When a neutral vacant Au site in Mg₄RhPd₂Au in No. 166 (supercell size: 32 atoms) is calculated with r2SCAN+SOC, the N(E) within ~0.4 eV of E_F is 0.355 states/eV per atom.
We ran DFT-r2SCAN on a (112̄0)-oriented NbW₄Mo surface in No. 156 (4.5-Å-thick slab) and found that its N(E) within ~0.2 eV of E_F is 1.089 states/eV per atom.
We ran DFT-HSE06 on B substituting for Si (next to 2 Ge and 2 Si) in SnGe3Si6 in I-4m2 (1 in 30) and found that its calculated largest gap near E_F is 0.610 eV and its calculated highest occupied to lowest unoccupied eigenvalue gap is 0.000 eV.
We ran SevenNet-l3i5 (machine-learned potential) on a neutral interstitial F atom in LaIrSbO₆ in No. 149 (vs. pure elements, 27 atoms/cell) and found that its formation energy is -1.49 eV.
When the (010) surface of Ba2SrTaO6 in C2/m (6.0 Å film) is calculated with DFT-HSE06, the work function φ is 5.20 eV.
We ran DFT-PBEsol on Nb₂CrMo₃ in No. 166 and found that its N(E) within ~0.4 eV of E_F is 1.107 states/eV per atom, its highest Γ-point phonon frequency of the simulation cell is 375.4 cm⁻¹ and its formation energy referenced to the Fd3̄m phases of NbCr₂ and NbMo₂ is 17.40 meV atom⁻¹.
We ran MACE-MPA-0 (machine-learned potential) on Pb2Zr3O8 in C2/m and found that its volume is 16.5 Å3/atom.
We ran DFT-PBEsol on Pt substituting for Pd (10-fold site) in Ti3Co2Pd2As4 in Pm (1 in 6) and found that its N(E) within ~0.4 eV of E_F is 0.671 states/eV per atom.
When Mg2Ge (Fm-3m) is measured, a = 6.37 Å (C1) and the density is 3.08 g/cm³ (antifluorite). When cubic Mg₂Ge is calculated with DFT-r2SCAN, the length of lattice vector a is 6.355 angstrom, the ρ is 3.138 g/cm^3, the average nearest-neighbor distance ⟨d_NN⟩ is 2.752 angstrom and the smallest interatomic separation is 2.752 angstrom.
When a neutral As-on-Pb antisite (3-fold site) in Pb2AsI in R3m (28-atom cell, from the pure elements) is calculated with DFT-PBEsol, the formation energy is 1.10 eV.
We ran DFT-HSE06 on Cd substituting for In in ZrAuIn in F-43m (1 in 8) and found that its calculated highest occupied to lowest unoccupied eigenvalue gap is 0.000 eV.
We ran PBEsol+D3(BJ) on a neutral Ga-on-P antisite (next to 1 Ga and 3 In) in InGa₂P₃ in No. 31 (supercell size: 24 atoms) (remark: doubtful) and found that its total spin magnetic moment of the cell is 0.181 μ_B and its largest single-site spin moment (m_max) is 0.019 μ_B.
When a (112̄0)-oriented BaNi₂Si surface in No. 166 (12.0-Å-thick slab) is calculated with DFT-PBEsol, the work function φ is 2.90 eV.
When Ag2CuSnS4 in I-4 is calculated with DFT-r2SCAN, the length of lattice vector a is 5.708 angstrom and the lattice parameter c is 10.89 angstrom.
We ran MACE-MPA-0 (machine-learned potential) on Br on the S site (next to 4 Zn) in MgZn₂S₃ in No. 157 (on 1 of 18 sublattice sites) and found that its substitutional energy is 0.24 eV.
We ran DFT-r2SCAN on Y₂Ni₃InGe₄ in No. 115 and found that its calculated energy gap is 0.00 eV.